First-principles data

- Rb3Pu2HfS6 [C2/m]: r²SCAN+rVV10 volume magnetization μ_0M 0.40 T, spin polarisation at the Fermi level 100 %
- C28H18N4O2 [P-1]: r²SCAN+rVV10 hole effective mass m_h* at 22° to the [1−1−1] axis 2.8 m₀, hole effective mass m_h* at 13° to the [111] axis 6.8 m₀, hole effective mass m_h* at 9° to the [01−1] axis 34 m₀
- ScCrTe4 [Imma]: r²SCAN+rVV10 Cr–Te nearest-neighbor distance 2.74 Å, Sc–Te nearest-neighbor distance 2.85 Å
- LiCoCrO4 [C2/c]: r²SCAN+U energy separation to the next valence band of the same spin 0.00 eV
- 3R-tantalum diselenide [R3m]: r²SCAN+rVV10 number of 5d electrons per tantalum atom in filled states 3.9, number of 4p electrons per selenium atom in filled states 4.3, band center ε_4p − E_VBM of occupied Se states -3.01 eV
- CaOsF6 [R-3]: r2SCAN energy separation to the next valence band of the same spin 0.62 eV
- Ni12IrZn3 [P4/mmm]: r2SCAN elastic stiffness C11 277 GPa, elastic stiffness C12 165 GPa, elastic stiffness C13 175 GPa, elastic stiffness C33 263 GPa, elastic stiffness C44 133 GPa, elastic stiffness C66 130 GPa
- PbCd2HfO6 [R3]: r²SCAN shifted to the HSE06 gap long-wavelength index of refraction 2.15, ε_∞ 4.63, refractive index at 589 nm 2.24, long-wavelength birefringence 0.053, optical anisotropy Δn (589 nm) 0.057, V_d 17
- HgBeTe2 [Pmc21]: r²SCAN + spin-orbit coupling valence-band spin splitting 0.00 meV, valence-band spin-splitting strength α_v 0.33 eV Å, CB spin splitting 6 meV
- MnPd14Zn [Amm2]: r2SCAN Mn local moment 4.17 μ_B
- AgTa(PO4)2 [C2/m]: r2SCAN average electron effective mass 1.50 m₀
- K2UO2Br4 [C2/m]: r²SCAN+rVV10 K-site V_zz 0.46 ×10²¹ V/m², K quadrupolar asymmetry parameter η_Q 0.75, modulus of the potassium nuclear quadrupole coupling e²Qq/h 0.664 MHz, highest pure quadrupole resonance frequency of potassium 0.362 MHz, U-site V_zz 67.2 ×10²¹ V/m², U quadrupolar asymmetry parameter η_Q 0.11